We ran HSE06 on Zn₃SSe₂ [P3m1] and found that its theoretical largest Eg near the Fermi energy is 2.556 eV and its theoretical E_LUMO − E_HOMO is 2.556 eV. We ran PBEsol on a neutral vacant oxygen site (site 7 of 8) in Ti₃VO₈ [P1] (calculated in a cell of 36 atoms) and found that its theoretical largest Eg near the Fermi energy is 1.951 eV and its theoretical E_LUMO − E_HOMO is 0.083 eV. When aluminum-site cadmium (site 3 of 3) in ordered In₀.₅Al₀.₅N [Cm] (dopant: Cd, 16.7%) is calculated with HSE06, the theoretical largest Eg near the Fermi energy is 1.001 eV, the theoretical E_LUMO − E_HOMO is 0.075 eV, the net μ_spin per cell is 1 μB and the maximum local spin moment is 0.277 μB. In the lab, In0.5Al0.5N (alloy, wurtzite, P63mc) shows an optical gap of 2.56 eV (film, sputtered on sapphire, degenerate n-type 10^20-10^21 cm-3, Burstein-Moss shifted). We ran PBE on iodine-site selenium in tetragonal scheelite KO₄I (on 1 of 4 sublattice sites) (remark: doubtful) and found that its theoretical largest Eg near the Fermi energy is 1.924 eV. When silicon-site gallium (site 2 of 2) in ordered Ge₁.₅Si₁.₅N₄ [C2] (on 1 of 6 sublattice sites) is calculated with LDA, the theoretical largest Eg near the Fermi energy is 2.366 eV and the theoretical E_LUMO − E_HOMO is 0.000 eV. When a neutral Cu interstitial in Tl2SiF6 [Fm-3m] (36-atom cell) is calculated with LDA+U, the theoretical largest Eg near the Fermi energy is 2.238 eV and the theoretical E_LUMO − E_HOMO is 0.000 eV. When ScYO₃ [R3c] is calculated with rev-vdW-DF2, the theoretical largest Eg near the Fermi energy is 4.542 eV and the theoretical E_LUMO − E_HOMO is 4.542 eV. As measured, ScYO3 (phase not stated) has a band gap of 5.8 eV (film, co-sputtered on Ge). We ran HSE06@PBE on HfSi₃O₈ [C2] and found that its theoretical largest Eg near the Fermi energy is 6.888 eV and its theoretical E_LUMO − E_HOMO is 6.888 eV. We ran revPBE on a neutral vacant gallium site (next to 1 As and 3 P) in Ga₃P₂As [P3m1] (calculated in a cell of 24 atoms) and found that its theoretical largest Eg near the Fermi energy is 1.239 eV and its theoretical E_LUMO − E_HOMO is 0.000 eV. When oxygen-site nitrogen (site 3 of 8) in ordered YTa₀.₅Nb₀.₅O₄ [P1] (on 1 of 16 sublattice sites) is calculated with HSE06@PBE, the theoretical largest Eg near the Fermi energy is 2.368 eV, the theoretical E_LUMO − E_HOMO is 1.809 eV, the net μ_spin per cell is 1 μB and the maximum local spin moment is 0.218 μB. We ran PBE0@PBE on GeSi3O8 [C2] and found that its theoretical largest Eg near the Fermi energy is 7.515 eV and its theoretical E_LUMO − E_HOMO is 7.515 eV. When a neutral germanium-on-tin antisite defect in ordered Sn₀.₅Ge₀.₅O₂ [Cmmm] (calculated in a cell of 24 atoms) is calculated with HSE06, the theoretical largest Eg near the Fermi energy is 2.500 eV and the theoretical E_LUMO − E_HOMO is 2.500 eV. We ran r2SCAN on a neutral Cd interstitial in zinc-blende CdSe [F-43m] (32-atom cell) and found that its theoretical largest Eg near the Fermi energy is 0.736 eV and its theoretical E_LUMO − E_HOMO is 0.658 eV. Measurements on undoped CdSe (zincblende, F-43m) find a band gap of 1.7 eV (300 K). We ran PBE+D3 on silver diphosphide [P2₁/c] and found that its theoretical largest Eg near the Fermi energy is 0.639 eV and its theoretical E_LUMO − E_HOMO is 0.639 eV. When a neutral vacant oxygen site (next to 2 Ge and 1 Si) in ordered Ge₀.₅Si₀.₅O₂ [Cmmm] (calculated in a cell of 24 atoms) is calculated with vdW-DF-cx, the theoretical largest Eg near the Fermi energy is 2.217 eV and the theoretical E_LUMO − E_HOMO is 2.217 eV. We ran PBEsol on a neutral vacant phosphorus site in zinc-blende gallium(III) phosphide (calculated in a cell of 32 atoms) and found that its theoretical largest Eg near the Fermi energy is 0.857 eV and its theoretical E_LUMO − E_HOMO is 0.000 eV. Experiment gives undoped GaP (F-43m) a band gap of 2.26 eV (approximate).